Relaxed structures from a DFT study of the reaction SiH4* → SiH3* + H* on Si-terminated IrSi(011) (axes b < a < c) precovered with 5.7 F per nm²

They can include metastable forms and reference structures, such as a clean host or a free molecule. Learned potentials proposed many of the starting structures, and made any amorphous part.

A slab (F9Ir48Si48), relaxed in rev-vdW-DF2 with the first 48 atoms held:
105
Lattice="13.176 0 0 -5.5698 11.9409 0 0 0 22.5" pbc="T T F"
Si 6.923 2.416 6
Si -0.296 2.818 6
Si 2.237 5.401 6
Si 8.194 5.803 6
Si -2.449 8.386 6
Si 3.507 8.788 6
Si 6.04 11.371 6
Si -1.179 11.774 6
Ir 0.398 0.6 6.788
Ir 4.62 2.107 6.788
Ir 8.888 3.585 6.788
Ir -0.066 5.092 6.788
Ir 4.201 6.571 6.788
Ir 8.423 8.078 6.788
Ir -0.485 9.556 6.788
Ir 3.737 11.063 6.788
Ir 6.696 0.194 7.05
Ir 10.963 1.672 7.05
Ir 2.009 3.179 7.05
Ir 6.277 4.657 7.05
Ir -2.677 6.164 7.05
Ir 1.59 7.643 7.05
Ir 5.812 9.15 7.05
Ir -3.096 10.628 7.05
Si 2.703 0.961 7.837
Si 8.66 1.364 7.837
Si 11.193 3.947 7.837
Si 3.973 4.349 7.837
Si 6.506 6.932 7.837
Si -0.713 7.334 7.837
Si 1.82 9.917 7.837
Si 7.777 10.319 7.837
Si 12.434 0.724 8.916
Si 5.215 1.126 8.916
Si 7.747 3.709 8.916
Si 0.528 4.111 8.916
Si 3.061 6.694 8.916
Si 9.018 7.096 8.916
Si -1.625 9.68 8.916
Si 4.331 10.082 8.916
Ir 10.131 0.415 9.704
Ir 1.222 1.894 9.704
Ir 5.444 3.401 9.704
Ir 9.712 4.879 9.704
Ir 0.758 6.386 9.704
Ir 5.025 7.864 9.704
Ir -3.929 9.371 9.704
Ir 0.339 10.849 9.704
Ir 2.441 8.913 9.833
Ir 7.506 1.488 9.87
Ir -1.371 2.958 9.873
Ir 2.83 4.493 9.91
Ir 7.126 5.943 9.871
Ir -1.866 7.473 9.89
Ir 6.609 10.441 9.909
Ir -2.256 11.922 9.887
Si 3.494 2.272 10.722
Si 9.508 2.63 10.686
Si -1.169 5.243 10.709
Si 4.801 5.699 10.691
Si 7.245 8.242 10.704
Si 0.169 8.615 10.681
Si 2.627 11.183 10.663
Si -4.555 11.598 10.691
Si 0.129 2.08 11.927
Si 6.073 2.442 11.917
Si 8.64 5.022 11.908
Si 1.443 5.473 11.916
Si -3.284 8.454 11.924
Si -0.786 11.051 11.915
Si 5.209 11.369 11.908
Ir 6.849 0.225 12.43
Ir 6.263 4.771 12.391
Ir 10.96 1.802 12.452
Ir 2.152 3.245 12.519
Ir -2.517 6.212 12.479
Ir 1.618 7.757 12.545
Ir -3.123 10.783 12.477
Ir 7.982 7.232 12.645
Ir 5.833 9.069 12.573
Ir 4.145 1.308 12.731
Ir 8.356 2.793 12.693
Ir -0.502 4.293 12.723
Ir -1.006 8.782 12.664
Ir 3.285 10.293 12.733
Ir 7.458 11.761 12.687
Ir 3.73 5.88 12.754
Si 8.062 9.524 13.546
Si 9.04 0.602 13.58
Si 1.837 0.976 13.595
Si 4.355 3.631 13.578
Si 10.367 3.941 13.567
Si -0.302 6.589 13.577
Si 3.727 8.136 13.647
Si 0.93 9.958 13.567
Si 5.869 6.768 13.678
F 8.261 9.492 15.138
F 9.183 0.588 15.178
F 1.73 1.098 15.191
F 4.53 3.609 15.172
F 10.261 4.076 15.162
F -0.184 6.595 15.176
F 0.816 10.115 15.159
F 6.011 6.7 15.272
F 3.643 8.207 15.253
